## a-InGaZnO4 with OH coverage of 6.9 nm⁻², Cl atom (in a molecule with no bond to the surface; accepting 2 H bonds from O) of intact adsorbed SiMe3Cl, adsorbate coverage of 0.86 per nm²
r²SCAN+rVV10 results
remark: one small patch, and a learned potential made the glass; the surface is metastable, as it has a lower form; partly dissociated, with a bond stretched by over 18%; at best metastable, as a reacted form is lower
shortest H···acceptor distance among hydrogen bonds accepted from O: 1.97 Å
z − z(top heavy atom of the adsorbate-free surface): 1.3 Å

## amorphous Al2O3 with 7.2 OH per nm², Cl atom (no bond to the surface; accepting 3 H bonds from O) of reacted SiMeCl3 (split into CH3Cl2Si (on O) and Cl (with no bond to the surface)), coverage 0.90 per nm²
r²SCAN+rVV10 results
remark: one small patch, and a learned potential made the glass; the surface is metastable, as it has a lower form; other products may be lower
shortest H···acceptor distance among hydrogen bonds accepted from O: 1.88 Å
z − z(top heavy atom of the adsorbate-free surface): -0.6 Å

## AlN(0001) slab with a mixed top termination of 75% Al–NH2 and 25% Al–NH3, F atom (no bond to the surface; accepting 3 H bonds from N) of reacted XeF2 (split into Xe (with no bond to the surface), F (with no bond to the surface) and F (on Al)), adsorbate coverage of 1.00 per nm²
r²SCAN+rVV10 results
remark: the slab has an unscreened polarization field; other products may be lower
shortest H···acceptor distance among hydrogen bonds accepted from N: 1.49 Å
z − z(top heavy atom of the adsorbate-free surface): 1.8 Å

## Si(100)-2×1 surface saturated with H–Si–Si–NH2 dimers, all oriented the same way within a row, Cl atom (no bond to the surface; accepting 2 H bonds from N) of reacted Cl2 (split into Cl (on Si) and Cl (with no bond to the surface)), adsorbate coverage of 0.85 per nm²
r²SCAN+rVV10 results
remark: other products may be lower
shortest H···acceptor distance among hydrogen bonds accepted from N: 1.95 Å
z − z(top heavy atom of the adsorbate-free surface): 0.9 Å

## Ge(100)-2×1 surface saturated with H–Ge–Ge–OH dimers, all oriented the same way within a row, Cl atom (no bond to the surface; accepting 2 H bonds from O) of reacted SiMe3Cl (split into C3H9Si (on O) and Cl (with no bond to the surface)), adsorbate coverage of 0.78 per nm²
r²SCAN+rVV10 results
remark: other products may be lower
shortest H···acceptor distance among hydrogen bonds accepted from O: 1.73 Å
z − z(top heavy atom of the adsorbate-free surface): -0.1 Å

## β-Si3N4(0001) with 6.0 NH2 and 6.0 NH per nm², F atom (no bond to the surface; accepting 4 H bonds from N) of reacted XeF2 (split into Xe (with no bond to the surface), F (with no bond to the surface) and F (on Si)), coverage 0.67 per nm²
r²SCAN+rVV10 results
remark: other products may be lower
shortest H···acceptor distance among hydrogen bonds accepted from N: 1.69 Å
z − z(top heavy atom of the adsorbate-free surface): 1.1 Å